{"compound": "ZnInGaO4", "space_group": "R3m", "system": "Co on In's site, ordered model, neutral, 1e20 defects/cm³, 300 K, relaxation-time approximation", "method": "HSE06 (partly with r2SCAN force constants) + T-matrix and Boltzmann transport", "remark": "the same calculation in r2SCAN missed its lab check; the real, disordered material conducts heat much less well", "cut-off frequency below which phonon modes account for 50% of the lattice heat conduction [THz]": 1.7, "mean free path below which phonons carry 50% of the heat [nm]": 180}
{"compound": "bixbyite indium oxide", "system": "As incorporated on the O sublattice (As_O), charge state +1, off-center As, free-carrier scattering neglected, defect concentration 1×10²⁰ cm⁻³, 300 K, RTA", "method": "PBEsol (partly with r2SCAN force constants) + T-matrix and Boltzmann transport", "remark": "the same calculation in r2SCAN missed its lab check on dopants that give free carriers; the defect's scattering is probably a little low", "cut-off frequency below which phonon modes account for 50% of the lattice heat conduction [THz]": 1.2, "mean free path below which phonons carry 50% of the heat [nm]": 180}
{"compound": "diamond cubic silicon", "space_group": "Fd-3m", "system": "substitutional Se dopant (Se_Si), defect charge +2, conc. 1E20 cm-3, temp. 300 K, relaxation-time approx., w/o free-carrier scattering", "method": "r2SCAN + T-matrix and Boltzmann transport", "remark": "this method missed its lab check on dopants that give free carriers", "cut-off frequency below which phonon modes account for 50% of the lattice heat conduction [THz]": 1.6, "mean free path below which phonons carry 50% of the heat [nm]": 1500}
{"compound": "4H-silicon carbide", "system": "W incorporated on the C sublattice (W_C), 4H, 1×10²⁰ cm⁻³ of neutral W_C(h), relaxed off-center, W_i–V_C-like, RTA at 300 K", "method": "r2SCAN + T-matrix and Boltzmann transport", "remark": "this method missed its lab check", "cut-off frequency below which phonon modes account for 50% of the lattice heat conduction [THz]": 2.1, "mean free path below which phonons carry 50% of the heat [nm]": 900}